- BaMgPtGa2 (space group Imm2): DFT-r2SCAN main component V_zz of the EFG tensor at Pt 24.0 ×10²¹ V/m², Pt-site field-gradient asymmetry parameter 0.03
- Co3IrSb12 (space group R-3): DFT-r2SCAN main component V_zz of the EFG tensor at Ir -3.26 ×10²¹ V/m², Ir-site field-gradient asymmetry parameter 0.00, absolute value of the nuclear quadrupole coupling constant of iridium 64.2 MHz, highest ν_NQR(Ir) 32.1 MHz
- Na5AuO3 (space group C2/m): DFT-r2SCAN main component V_zz of the EFG tensor at Au -55.7 ×10²¹ V/m², Au-site field-gradient asymmetry parameter 0.09, absolute value of the nuclear quadrupole coupling constant of gold 736 MHz, highest ν_NQR(Au) 369 MHz
- CaAuBi2 (space group P4/nmm): r2SCAN+rVV10 main component V_zz of the EFG tensor at Au -2.03 ×10²¹ V/m², Au-site field-gradient asymmetry parameter 0.00, absolute value of the nuclear quadrupole coupling constant of gold 26.9 MHz, highest ν_NQR(Au) 13.4 MHz
- Mg6Ir2Au (space group P-3m1): DFT-r2SCAN main component V_zz of the EFG tensor at Ir -2.54 ×10²¹ V/m², Ir-site field-gradient asymmetry parameter 0.00, absolute value of the nuclear quadrupole coupling constant of iridium 50.1 MHz, highest ν_NQR(Ir) 25.1 MHz, main component V_zz of the EFG tensor at Au 2.56 ×10²¹ V/m², Au-site field-gradient asymmetry parameter 0.00
- CaAu2Zn4 (space group P42/mnm): DFT-r2SCAN main component V_zz of the EFG tensor at Au 31.7 ×10²¹ V/m², Au-site field-gradient asymmetry parameter 0.13
- ZrIrZn11 (space group C2/m): DFT-r2SCAN main component V_zz of the EFG tensor at Ir 3.90 ×10²¹ V/m², Ir-site field-gradient asymmetry parameter 1
- LaPt6B2 (space group P6/mmm): DFT-r2SCAN main component V_zz of the EFG tensor at Pt 21.2 ×10²¹ V/m², Pt-site field-gradient asymmetry parameter 0.15
- Sc2PtSi3 (space group Fmmm): DFT-r2SCAN main component V_zz of the EFG tensor at Pt 16.1 ×10²¹ V/m², Pt-site field-gradient asymmetry parameter 0.00
- CaRuIrB2 (space group I-4m2): DFT-r2SCAN main component V_zz of the EFG tensor at Ir 41.5 ×10²¹ V/m², Ir-site field-gradient asymmetry parameter 0.00, absolute value of the nuclear quadrupole coupling constant of iridium 819 MHz, highest ν_NQR(Ir) 409 MHz
- BaIrAs2 (space group Cmcm): DFT-r2SCAN main component V_zz of the EFG tensor at Ir 6.63 ×10²¹ V/m², Ir-site field-gradient asymmetry parameter 0.54
- YbPt2Si (space group Pnma): DFT-r2SCAN main component V_zz of the EFG tensor at Pt -18.2 ×10²¹ V/m², Pt-site field-gradient asymmetry parameter 0.81, Si-site field-gradient asymmetry parameter 0.07
- Y6Rh2AuTe3 (space group C2/m): r2SCAN+rVV10 main component V_zz of the EFG tensor at Au 15.0 ×10²¹ V/m², Au-site field-gradient asymmetry parameter 0.03, absolute value of the nuclear quadrupole coupling constant of gold 199 MHz, highest ν_NQR(Au) 99.4 MHz
- AuCrO2 (space group R-3m): r2SCAN+U main component V_zz of the EFG tensor at Au -19.3 ×10²¹ V/m², Au-site field-gradient asymmetry parameter 0.00, absolute value of the nuclear quadrupole coupling constant of gold 255 MHz, highest ν_NQR(Au) 128 MHz
- Ba3AuBi3 (space group Imm2): r2SCAN+rVV10 main component V_zz of the EFG tensor at Au 36.7 ×10²¹ V/m², Au-site field-gradient asymmetry parameter 0.20, absolute value of the nuclear quadrupole coupling constant of gold 485 MHz, highest ν_NQR(Au) 244 MHz
- SrAuGa (space group Imm2): DFT-r2SCAN main component V_zz of the EFG tensor at Au 32.9 ×10²¹ V/m², Au-site field-gradient asymmetry parameter 0.08, absolute value of the nuclear quadrupole coupling constant of gold 436 MHz, highest ν_NQR(Au) 218 MHz
- CaAu2 (space group Imma): DFT-r2SCAN main component V_zz of the EFG tensor at Au 19.6 ×10²¹ V/m², Au-site field-gradient asymmetry parameter 0.26
- IrZnSn (space group P4/nmm): DFT-r2SCAN main component V_zz of the EFG tensor at Ir 3.78 ×10²¹ V/m², Ir-site field-gradient asymmetry parameter 0.00, absolute value of the nuclear quadrupole coupling constant of iridium 74.5 MHz, highest ν_NQR(Ir) 37.2 MHz
- gold(I) fluoride (space group Pnma): r2SCAN+rVV10 main component V_zz of the EFG tensor at Au 3.96 ×10²¹ V/m², Au-site field-gradient asymmetry parameter 0.09, absolute value of the nuclear quadrupole coupling constant of gold 52.3 MHz, highest ν_NQR(Au) 26.2 MHz
- CsHgZnF6 (space group Imma): DFT-r2SCAN main component V_zz of the EFG tensor at Hg -6.33 ×10²¹ V/m², Hg-site field-gradient asymmetry parameter 0.90
- AgPtAuO4 (space group Imma): DFT-r2SCAN main component V_zz of the EFG tensor at Au -16.1 ×10²¹ V/m², Au-site field-gradient asymmetry parameter 0.96, absolute value of the nuclear quadrupole coupling constant of gold 213 MHz, highest ν_NQR(Au) 122 MHz
- Y3IrAu2In3 (space group P-62m): DFT-r2SCAN main component V_zz of the EFG tensor at Ir 16.3 ×10²¹ V/m², Ir-site field-gradient asymmetry parameter 0.00, absolute value of the nuclear quadrupole coupling constant of iridium 321 MHz, highest ν_NQR(Ir) 161 MHz
- IrIn6 (space group P4/mmm): DFT-r2SCAN main component V_zz of the EFG tensor at Ir 1.54 ×10²¹ V/m², Ir-site field-gradient asymmetry parameter 0.00, absolute value of the nuclear quadrupole coupling constant of iridium 30.3 MHz, highest ν_NQR(Ir) 15.1 MHz
- Ca3IrGa2 (space group Pnma): DFT-r2SCAN main component V_zz of the EFG tensor at Ir 13.9 ×10²¹ V/m², Ir-site field-gradient asymmetry parameter 0.41, absolute value of the nuclear quadrupole coupling constant of iridium 275 MHz, highest ν_NQR(Ir) 141 MHz